First-principles data

Q: What does DFT (LDA) give for Pb-doped m-HfO2 (P21/c), 3.12 cat% Pb, with 1.56% compensating O vacancies (fully relaxed, single Hf31PbO63 SQS) (remark: not checked against measurements)?
A: The shortest lattice parameter of the pseudocubic cell is 5.042 Å, the intermediate pseudocubic lattice parameter is 5.161 Å and the longest pseudocubic axis is 5.214 Å.

Q: What does DFT-r2SCAN give for an In atom (with a share of the trapped electrons; neighbours O at 2.17, 2.23, 2.29 and 2.30 Å; nearest metal Zn at 3.01 Å; 4.04 Å from the defect) at interstitial H (charge -1; as a hydroxyl; nearest metals Ga at 2.3 Å, Zn at 2.4 Å, Zn at 2.7 Å, Ga at 2.8 Å and In at 2.9 Å) in a-InGaZnO4 at a low density of 5.53 g/cm³ (remark: a learned potential made the glass; metals trap two of the electrons, and in HSE06 such forms are almost never as stable as charge +1)?
A: The sphere-projected s population difference for the same atom (defective minus defect-free) is 0.12.